Computed values

* amorphous La2O3, silicon-for-lanthanum substitution (SiLa): HSE06 hybrid DFT (remark: this method missed its lab check; a learned potential made the glass) 1σ site-to-site variation in the vertical trap level above EV, charge state change -1 to 0 0.28 eV
* amorphous Te-Ge-Se (18 at.% Ge and 10 at.% Se, balance Te): r2SCAN+rVV10 (remark: a learned potential made the glass) isochoric specific heat capacity from harmonic phonons at 500 K 0.219 J g⁻¹ K⁻¹, isochoric specific heat capacity from harmonic phonons at 600 K 0.219 J g⁻¹ K⁻¹
* amorphous Co-B-Fe (30 at.% B and 11 at.% Fe, balance Co): r2SCAN meta-GGA (remark: a learned potential made the glass) dens. 7.94 g/cc
* amorphous zirconium barium hafnium oxide (Zr0.52Ba0.33Hf0.15O1.67): r2SCAN+rVV10 (remark: a learned potential made the glass; this method failed its lab check; its conductivities tend to be low) Allen-Feldman thermal conductivity at 600 K 0.754 W/(m·K)
* amorphous Te-Se-Ge (39 at.% Se and 15 at.% Ge, balance Te): r2SCAN+rVV10 (remark: a learned potential made the glass; this method failed its lab check; its conductivities tend to be low) AF thermal conductivity at 300 K 0.126 W/(m·K), thermal diffusivity α at 300 K 0.106 mm²/s
* amorphous SiAlON (27.7 at.% Si, 8.8 at.% Al, 53.4 at.% O and 10.2 at.% N): r2SCAN+rVV10 (remark: a learned potential made the glass; this method failed its lab check; its conductivities tend to be low) Allen-Feldman thermal conductivity at 100 K 0.452 W/(m·K), Allen-Feldman thermal conductivity at 150 K 0.665 W/(m·K), Allen-Feldman thermal conductivity at 200 K 0.821 W/(m·K), Allen-Feldman thermal conductivity at 250 K 0.935 W/(m·K), Allen-Feldman thermal conductivity at 400 K 1.14 W/(m·K), Allen-Feldman thermal conductivity at 500 K 1.21 W/(m·K)
* amorphous Hf39Zr36La25 oxynitride with 6% N: r2SCAN+rVV10 (remark: a learned potential made the glass) dielectric constant (electronic part) 4.55, ε_static 24.0
* amorphous Si4N2O5, copper-for-silicon substitution (CuSi), site-averaged: HSE06 hybrid DFT (remark: this method failed its lab check in oxides; a learned potential made the glass; HSE06 spreads holes too much in silica; the carrier often lies away from the defect) ε(0/-) − Ev 1.17 eV, Ec − ε(0/-) 4.28 eV
* amorphous Co-Fe-B-Ta (15 at.% Fe, 13 at.% B and 7 at.% Ta, balance Co): r2SCAN meta-GGA (remark: a learned potential made the glass) isochoric specific heat capacity from harmonic phonons at 100 K 0.203 J g⁻¹ K⁻¹, isochoric specific heat capacity from harmonic phonons at 150 K 0.279 J g⁻¹ K⁻¹, isochoric specific heat capacity from harmonic phonons at 200 K 0.322 J g⁻¹ K⁻¹, isochoric specific heat capacity from harmonic phonons at 250 K 0.347 J g⁻¹ K⁻¹, isochoric specific heat capacity from harmonic phonons at 300 K 0.364 J g⁻¹ K⁻¹, isochoric specific heat capacity from harmonic phonons at 400 K 0.382 J g⁻¹ K⁻¹
* amorphous hafnium strontium zirconium oxide (Hf0.7Sr0.19Zr0.11O1.81): r2SCAN+rVV10 (remark: a learned potential made the glass) site-averaged Hf Born charge 4.85 e, site-averaged O Born charge -2.45 e, site-averaged Sr Born charge 2.60 e, site-averaged Zr Born charge 4.97 e
* amorphous In34.4O58.6Zn7: r2SCAN+rVV10 (remark: a learned potential made the glass) isochoric specific heat capacity from harmonic phonons at 500 K 0.428 J g⁻¹ K⁻¹, isochoric specific heat capacity from harmonic phonons at 600 K 0.439 J g⁻¹ K⁻¹
* amorphous tantalum hafnium silicon oxide (Ta0.57Hf0.36Si0.07O2.285): r2SCAN+rVV10 (remark: a learned potential made the glass) dielectric constant (electronic part) 4.14, ε_static 17.1